crystal, symmetry, case, method, remark, result
single Cl-for-O substitution in amorphous-phase Ga2O3, -, "at an O site originally bonded to Ga at 1.86 Å, Ga at 1.86 Å, Ga at 1.89 Å", HSE06, a learned potential made the glass; not checked against measurements; one site in one model; one of its charges may have a lower form; may include the glass's own relaxation; includes a lasting rearrangement of the glass, charge-state transition level (+1/−1) under the CBM -0.19 eV
rhombohedral barium titanate, R3m, substitutional boron on the barium site, HSE06, not converged with the cell's size; the host's gap is unsure; this method missed its lab check, charge-state transition level (+1/0) under the CBM 0.73 eV
sinoite (disilicon dinitride oxide), -, interstitial phosphorus, DD-RSH-CAM, a lower state may be missing; the host's gap may be too wide; this method missed its lab check, charge-state transition level (−1/−3) under the CBM 1.77 eV
oxygen interstitial in low-density a-InGaZnO4 with a density of 4.75 g cm⁻³, -, "at a site where it rests at charge 0 as a peroxide ion, with O bonded to In at 2.17 Å, In at 2.25 Å, and O bonded to Zn at 2.09 Å, In at 2.16 Å", HISS, "a learned potential made the glass; not checked against measurements, and a related check on crystals missed; a single hole may be bound too weakly; one site in one model; includes a lasting rearrangement of the glass", charge-state transition level (0/−1) under the CBM 0.60 eV; charge-state transition level (−1/−2) referenced to the VBM 1.49 eV
interstitial H in amorphous In-Sc-O with an In/Sc atomic ratio of 5/1, -, mean over sites, r2SCAN, "a learned potential made the glass; not checked against measurements; the RPA puts such levels lower in energy; some of its traps are shallow in r2SCAN, and may ionise in a larger cell", "charge-state transition level (+1/−1) under the CBM -0.91 eV; thermodynamic transition level ε(+1/-1) measured downwards from the CBM, after any downhill hop in each charge state -0.92 eV"
H_O (one H on an O site) in amorphous SnO2, -, mean over sites, r2SCAN, "a learned potential made the glass; not checked against measurements; the RPA puts such levels lower in energy; some of its traps are shallow in r2SCAN, and may ionise in a larger cell; at some sites another trap is over 1 eV lower", "charge-state transition level (+1/−1) under the CBM -1.01 eV; thermodynamic transition level ε(+1/-1) measured downwards from the CBM, after any downhill hop in each charge state -1.46 eV"
interstitial O in a non-crystalline In-Ga-Zn mixed oxide (In:Ga:Zn = 2:1:2 by moles of metal), -, "at a site where it rests at charge 0 as a peroxide ion, with O bonded to Ga at 1.97 Å, In at 2.24 Å, and O bonded to Zn at 1.98 Å, Zn at 2.00 Å, Zn at 2.43 Å", DD-PBE0, "a learned potential made the glass; not checked against measurements, and a related check on crystals missed; one site in one model; a lower form exists; includes a lasting rearrangement of the glass", charge-state transition level (0/−2) under the CBM 1.18 eV; charge-state transition level (0/−2) referenced to the VBM 1.89 eV
V_OH defect (one H inside an O vacancy) in a-In-Si-Zn-O with In:Si:Zn = 3:1:2, -, mean over sites, DD-PBE0, "a learned potential made the glass; not checked against measurements; some of its traps are shallow in r2SCAN, and may ionise in a larger cell; at some sites another trap is over 1 eV lower", "charge-state transition level (+1/−1) under the CBM -0.19 eV; thermodynamic transition level ε(+1/-1) measured downwards from the CBM, after any downhill hop in each charge state -0.36 eV"